4H-SiC [P63mc, #186], carbon–titanium defect pair (CSi–TiSi), 4H polytype, charge -1, spin 1/2, on the quasi-cubic site of Si and the quasi-cubic site of Si, about C1 symmetry, nucleus: C with 3 Si at 1.84 to 1.85 Å and 1 Ti at 2.10 Å, 2.1 Å from the atom with the most spin by r2SCAN on HSE06 geometries -> N↑ − N↓ in the atom's Voronoi cell 0.002 electrons
HfO2 [Pca21], Y on Hf's site, charge 0, spin 1/2, about C1 symmetry, nucleus: Hf with 7 O at 2.09 to 2.21 Å, 2.13 Å from the atom with the most spin by DD-PBE0 on HSE06 geometries (remark: a lower, rearranged state exists; the defect's images may have set the spin's place; the electron may be partly the host's own) -> N↑ − N↓ in the atom's Voronoi cell -0.008 electrons